Calculated properties

## Ag2GaBSeS3 (P1)
LDA results
mixing enthalpy with respect to I-4 Ag2GaBS4 and I-4 Ag2GaBSe4: 0.436 meV/atom